First-principles data

| Formula | Case | Method | Remark | ²⁷Al C$_Q$ [MHz] | Voronoi atomic spin population ρ [electrons] |
|---|---|---|---|---|---|
| theta-Al$_2$O$_3$ | N$_\text{O}$-V$_\text{O}$, charge 0, spin 1/2, on the O site with 3 Al at a mean 1.83 Å and the O site with 4 Al at a mean 1.93 Å, about Cs symmetry, nucleus: Al with 3 O at 1.75 to 1.78 Å, with the most spin | r²SCAN on HSE06 geometries | this charge is never the stable one | 6.07 | 0.477 |
| wurtzite AlN | Ni$_\text{Al}$ center, charge 0, spin 3/2, about C3v symmetry, nucleus: Al with 4 N at 1.88 to 1.90 Å, 3.08 Å from the atom with the most spin, mean of 3 alike | DD-PBE0 on HSE06 geometries | - | 2.13 | 0.006 |